## zinc-blende GaP (F-43m), Ga on P's site, charge 0, spin 1, about C3v symmetry, nucleus: P with 4 Ga at 2.36 to 2.37 Å, 3.86 Å from the atom with the most spin, mean of 6 alike
HSE06 hybrid DFT results
remark: the ground state is unsure
∫(ρ↑ − ρ↓) dV over the atom's Voronoi cell: 0.064 electrons
local s-channel spin population (PAW-sphere projection): 0.004 electrons
net p-electron spin within the atom's projector augmented-wave sphere: 0.035 electrons
d contribution to the site's PAW-sphere spin magnetisation: 0.002 electrons

## corundum (aluminium oxide), Ag at the Al position, charge +1, spin 1/2, about C1 symmetry, nucleus: Ag with 6 O at 1.96 to 2.12 Å, part of the defect and with the most spin
PBEsol on HSE06 geometries results
∫(ρ↑ − ρ↓) dV over the atom's Voronoi cell: 0.324 electrons

## hexagonal lanthanum(III) oxide, Zr at the La position, charge 0, spin 1/2, about Cs symmetry, nucleus: La with 7 O at 2.32 to 2.79 Å, 3.72 Å from the atom with the most spin
PBEsol on HSE06 geometries results
remark: this charge is never the stable one
∫(ρ↑ − ρ↓) dV over the atom's Voronoi cell: 0.012 electrons

## anatase titania, vanadium at the Ti position, charge -1, spin 1, about C2v symmetry, nucleus: Ti with 6 O at 1.88 to 1.99 Å, 3.75 Å from the atom with the most spin, mean of 2 alike
DD-PBE0 on HSE06 geometries results
∫(ρ↑ − ρ↓) dV over the atom's Voronoi cell: 0.020 electrons

## monoclinic zirconium oxide (P2₁/c), Ta at the Zr position adjacent to a H interstitial, charge +1, spin 1/2, about C1 symmetry, nucleus: Zr with 7 O at 2.05 to 2.28 Å, 3.43 Å from the atom with the most spin
DD-PBE0 on HSE06 geometries results
remark: this charge is never the stable one
∫(ρ↑ − ρ↓) dV over the atom's Voronoi cell: 0.006 electrons

## 4H-carborundum (P6₃mc), Sc at the Si position adjacent to a vacant C site, 4H polytype, charge -2, spin 1/2, on the hexagonal site of C and the quasi-cubic site of Si, about Cs symmetry, nucleus: Si with 3 C at 1.91 to 1.92 Å, 2.67 Å from the atom with the most spin
r2SCAN on HSE06 geometries results
∫(ρ↑ − ρ↓) dV over the atom's Voronoi cell: 0.019 electrons

## monoclinic HfO2 (P21/c), N on O's site next to Zr on Hf's site, charge +2, spin 1/2, on the O site with 3 Hf at a mean 2.08 Å, about C1 symmetry, nucleus: Hf with 6 O at 2.05 to 2.23 Å and 1 N at 2.24 Å, 2.24 Å from the atom with the most spin
r2SCAN on HSE06 geometries results
∫(ρ↑ − ρ↓) dV over the atom's Voronoi cell: -0.006 electrons

## gallium(III) arsenide, O at the As position adjacent to a H interstitial, charge +1, spin 1/2, about Cs symmetry, nucleus: Ga with 4 As at 2.45 to 2.46 Å, 3.95 Å from the atom with the most spin
r2SCAN on HSE06 geometries results
remark: this charge is never the stable one
∫(ρ↑ − ρ↓) dV over the atom's Voronoi cell: 0.022 electrons

## indium(III) phosphide, O at the P position adjacent to S at the P position, charge +1, spin 1/2, about Cs symmetry, nucleus: P with 4 In at 2.55 to 2.58 Å, 2.58 Å from the atom with the most spin, mean of 2 alike
HSE06 hybrid DFT results
remark: this charge is never the stable one
∫(ρ↑ − ρ↓) dV over the atom's Voronoi cell: 0.048 electrons
local s-channel spin population (PAW-sphere projection): 0.006 electrons
net p-electron spin within the atom's projector augmented-wave sphere: 0.022 electrons
d contribution to the site's PAW-sphere spin magnetisation: 0.001 electrons

## germanium, substitutional Au atom, at the measured lattice, charge 0, spin 1/2, about Cs symmetry, nucleus: Ge with 3 Ge at 2.43 to 2.48 Å and 1 Au at 2.48 Å, with the most spin, mean of 2 alike
HSE06 hybrid DFT results
remark: sensitive to the k-mesh
∫(ρ↑ − ρ↓) dV over the atom's Voronoi cell: 0.158 electrons
local s-channel spin population (PAW-sphere projection): 0.013 electrons
net p-electron spin within the atom's projector augmented-wave sphere: 0.082 electrons
d contribution to the site's PAW-sphere spin magnetisation: 0.001 electrons

## low quartz (silicon dioxide), Be at the Si position, charge -1, spin 1/2, about C1 symmetry, nucleus: Si with 4 O at 1.61 Å, 4.25 Å from the atom with the most spin
DD-PBE0 on HSE06 geometries results
∫(ρ↑ − ρ↓) dV over the atom's Voronoi cell: 0.001 electrons

## HfSiO4 (I41/amd), P on Si's site next to P on Si's site, charge +1, spin 1/2, about C1 symmetry, nucleus: Hf with 8 O at 2.10 to 2.37 Å, 3.52 Å from the atom with the most spin
r2SCAN on HSE06 geometries results
remark: this charge is never the stable one
∫(ρ↑ − ρ↓) dV over the atom's Voronoi cell: 0.011 electrons

## rutile stannic oxide (P4₂/mnm), In at the Sn position, charge +1, spin 1, about C2v symmetry, nucleus: Sn with 6 O at 2.05 to 2.08 Å, 4.79 Å from the atom with the most spin, mean of 4 alike
HSE06 hybrid DFT results
∫(ρ↑ − ρ↓) dV over the atom's Voronoi cell: 0.000 electrons
d contribution to the site's PAW-sphere spin magnetisation: 0.001 electrons

## elemental silicon, substitutional W atom, charge -1, spin 1/2, about D2d symmetry, nucleus: Si with 4 Si at 2.36 Å, 6.66 Å from the atom with the most spin, mean of 8 alike
r2SCAN on HSE06 geometries results
∫(ρ↑ − ρ↓) dV over the atom's Voronoi cell: -0.001 electrons

## β-Si3N4 (P63/m), B on Si's site next to Si on N's site, charge +1, spin 1/2, on the N site with 3 Si at a mean 1.73 Å, about C1 symmetry, nucleus: Si with 3 N at 1.71 to 1.72 Å and 1 Si at 2.21 Å, 2.21 Å from the atom with the most spin
HSE06 hybrid DFT results
∫(ρ↑ − ρ↓) dV over the atom's Voronoi cell: 0.030 electrons
local s-channel spin population (PAW-sphere projection): 0.003 electrons
net p-electron spin within the atom's projector augmented-wave sphere: 0.010 electrons
d contribution to the site's PAW-sphere spin magnetisation: 0.003 electrons

## hafnium zirconate (Pc), Sc at the Hf position adjacent to Ti at the Hf position, polar orthorhombic phase, Hf and Zr in alternate (001) planes, charge 0, spin 1/2, about C1 symmetry, nucleus: Hf with 7 O at 2.02 to 2.41 Å, 4.68 Å from the atom with the most spin
DD-PBE0 on HSE06 geometries results
remark: a lower, rearranged state exists
∫(ρ↑ − ρ↓) dV over the atom's Voronoi cell: 0.001 electrons